the gas-phase dissociative ionization e⁻ + CHClBr → CClBr⁺ + H + 2 e⁻
functional: PBE0-D3(BJ)//ωB97X-D3(BJ)
remark: not checked against measurements
thermochemical reaction threshold ΔE(0 K): 12.59 eV

the gas-phase dissociative ionization e⁻ + AlMe(OH2) → AlMe + H2O⁺ + 2 e⁻
functional: ωB97M-V//ωB97X-D3(BJ)
remark: not checked against measurements
thermochemical reaction threshold ΔE(0 K): 12.76 eV

the gas-phase ion-pair formation e⁻ + Mo(NH2)4 → Mo(NH2)3⁺ + NH2⁻ + e⁻
functional: ωB97M-V//ωB97X-D3(BJ)
remark: not checked against measurements
thermochemical reaction threshold ΔE(0 K): 9.08 eV

dissociative electron attachment to gas-phase C2F5Cl yielding F⁻ and CF3CFCl, parent molecule: chloropentafluoroethane
functional: B2GP-PLYP-D3(BJ)//ωB97X-D3(BJ)
remark: not checked against measurements
thermochemical reaction threshold ΔE(0 K): 1.49 eV

the gas-phase dissociative ionization e⁻ + AlMe(NMe2)2 → AlMe(NMe2) + NMe2⁺ + 2 e⁻
functional: PBE0-D3(BJ)//ωB97X-D3(BJ)
remark: not checked against measurements; a ground state's spin is unsure; the ion is taken intact, though it has a lower isomer
thermochemical reaction threshold ΔE(0 K): 12.37 eV

gas-phase dissociative ionization e⁻ + SiF2(OtBu) → SiF2⁺ + OtBu + 2 e⁻
functional: PBE0-D3(BJ)//ωB97X-D3(BJ)
remark: not checked against measurements
thermochemical reaction threshold ΔE(0 K): 13.57 eV

dissociative electron attachment to gas-phase NbI3 yielding I⁻ and NbI2
functional: ωB97M-V//ωB97X-D3(BJ)
remark: not checked against measurements
thermochemical reaction threshold ΔE(0 K): -0.10 eV

gas-phase dissociative attachment (e + TaO(NH2) → NH2⁻ + TaO)
functional: CCSD(T)//ωB97X-D3(BJ)
remark: not checked against measurements
thermochemical reaction threshold ΔE(0 K): 3.32 eV

gas-phase dissociative electron attachment e⁻ + Al(MeCp)Me2 → Al(MeCp)Me⁻ (rearranged) + CH3
functional: B2GP-PLYP-D3(BJ)//ωB97X-D3(BJ)
remark: not checked against measurements
thermochemical reaction threshold ΔE(0 K): 2.19 eV

the gas-phase dissociative ionization e⁻ + ZrCl3(NC4H8) → ZrCl2(NC4H8) + Cl⁺ + 2 e⁻, ligand: pyrrolidino
functional: PBE0-D3(BJ)//ωB97X-D3(BJ)
remark: not checked against measurements
thermochemical reaction threshold ΔE(0 K): 17.95 eV

F⁻ formation from gaseous CH3CF3 by electron-induced ion-pair dissociation, leaving CH3CF2⁺, parent molecule: 1,1,1-trifluoroethane
functional: B2GP-PLYP-D3(BJ)//ωB97X-D3(BJ)
remark: not checked against measurements
thermochemical reaction threshold ΔE(0 K): 9.72 eV

the gas-phase dissociative electron attachment e⁻ + SiF(OH)3 → Si(OH)3 + F⁻
functional: CCSD(T)//ωB97X-D3(BJ)
remark: not checked against measurements
thermochemical reaction threshold ΔE(0 K): 3.76 eV

process e⁻ + GeF(OH)2 → GeF(OH)⁻ + OH (DEA, gas phase)
functional: ωB97M-V//ωB97X-D3(BJ)
remark: not checked against measurements
thermochemical reaction threshold ΔE(0 K): 1.53 eV

EI fragmentation Ni(CO)2(PH3) + e⁻ → [CO]⁺ + Ni(CO)(PH3) + 2e⁻ (gas phase)
functional: ωB97M-V//ωB97X-D3(BJ)
remark: not checked against measurements
thermochemical reaction threshold ΔE(0 K): 15.57 eV

F atom elimination from BFBr upon gas-phase electron capture to leave the BBr⁻ anion
functional: PBE0-D3(BJ)//ωB97X-D3(BJ)
remark: not checked against measurements
thermochemical reaction threshold ΔE(0 K): 5.30 eV

gas-phase dissociative electron attachment e⁻ + S(OH)(OiPr) → S(OH) + OiPr⁻
functional: CCSD(T)//ωB97X-D3(BJ)
remark: not checked against measurements
thermochemical reaction threshold ΔE(0 K): 1.03 eV

fragmentation of a free PtS molecule into atomic platinum and the S⁻ anion upon electron capture
functional: B2GP-PLYP-D3(BJ)//ωB97X-D3(BJ)
remark: not checked against measurements; includes a large, rough spin-orbit shift; a ground state's spin is unsure
thermochemical reaction threshold ΔE(0 K): 2.12 eV

dissociative electron attachment to gas-phase ZnHCl yielding H⁻ and ZnCl
functional: ωB97M-V//ωB97X-D3(BJ)
remark: not checked against measurements
thermochemical reaction threshold ΔE(0 K): 2.66 eV

gas-phase ion-pair formation e⁻ + ZrEtCl2 → ZrEtCl⁺ + Cl⁻ + e⁻
functional: PBE0-D3(BJ)//ωB97X-D3(BJ)
remark: not checked against measurements
thermochemical reaction threshold ΔE(0 K): 8.14 eV

gas-phase electron-impact dissociative ionization InF2I + e⁻ → I⁺ + InF2 + 2e⁻
functional: r2SCAN-D4//ωB97X-D3(BJ)
remark: not checked against measurements
thermochemical reaction threshold ΔE(0 K): 12.92 eV

gas-phase electron-impact dissociative ionization YH2(OH) + e⁻ → H⁺ + YH(OH) + 2e⁻
functional: ωB97M-V//ωB97X-D3(BJ)
remark: not checked against measurements
thermochemical reaction threshold ΔE(0 K): 16.55 eV

process e⁻ + Ru(CO)4(OH2) → Ru(CO)4⁻ + H2O (DEA, gas phase)
functional: B2GP-PLYP-D3(BJ)//ωB97X-D3(BJ)
remark: not checked against measurements
thermochemical reaction threshold ΔE(0 K): -1.70 eV

the gas-phase dissociative electron attachment e⁻ + InOBr → InO + Br⁻
functional: PBE0-D3(BJ)//ωB97X-D3(BJ)
remark: not checked against measurements
thermochemical reaction threshold ΔE(0 K): -0.58 eV

gas-phase dissociative ionization e⁻ + MoOCl(OEt) → MoOCl + OEt⁺ (rearranged) + 2 e⁻
functional: ωB97M-V//ωB97X-D3(BJ)
remark: not checked against measurements
thermochemical reaction threshold ΔE(0 K): 10.35 eV

gas-phase dissociative electron attachment e⁻ + SrMe2 → SrMe⁻ + CH3
functional: ωB97M-V//ωB97X-D3(BJ)
remark: not checked against measurements
thermochemical reaction threshold ΔE(0 K): 1.21 eV

Cl-atom loss on electron ionization of gaseous CCl2BrI (products: CClBrI⁺ + Cl + 2 e⁻)
functional: r2SCAN-D4//ωB97X-D3(BJ)
thermochemical reaction threshold ΔE(0 K): 10.40 eV

the gas-phase ion-pair formation e⁻ + AlH2(NHMe) → AlH(NHMe)⁺ + H⁻ + e⁻
functional: r2SCAN-D4//ωB97X-D3(BJ)
remark: not checked against measurements
thermochemical reaction threshold ΔE(0 K): 9.70 eV

gas-phase electron-impact dissociative ionization BBr3 + e⁻ → Br⁺ + BBr2 + 2e⁻
functional: ωB97M-V//ωB97X-D3(BJ)
remark: not checked against measurements
thermochemical reaction threshold ΔE(0 K): 15.96 eV

gas-phase dissociative ionization e⁻ + MoO2Me → Mo(O)Me + O⁺ + 2 e⁻
functional: PBE0-D3(BJ)//ωB97X-D3(BJ)
remark: not checked against measurements
thermochemical reaction threshold ΔE(0 K): 20.15 eV

the gas-phase dissociative electron attachment e⁻ + Si(allyl)F3 → Si(allyl)F2 + F⁻
functional: r2SCAN-D4//ωB97X-D3(BJ)
remark: not checked against measurements
thermochemical reaction threshold ΔE(0 K): 3.26 eV

F-atom loss on electron ionization of gaseous PF2Cl (products: PFCl⁺ + F + 2 e⁻)
functional: ωB97M-V//ωB97X-D3(BJ)
remark: not checked against measurements
thermochemical reaction threshold ΔE(0 K): 13.94 eV

gas-phase dissociative electron attachment e⁻ + AlH3(PMe3) → AlH2(PMe3)⁻ + H
functional: r2SCAN-D4//ωB97X-D3(BJ)
remark: not checked against measurements
thermochemical reaction threshold ΔE(0 K): 2.97 eV